Ta incorporated on the Mn sublattice in G-phase Al12Mn (1 of 4 replaced) was studied in WC (remark: doubtful: it includes the strain energy of another functional's geometry), where its substitution energy equals 0.50 eV.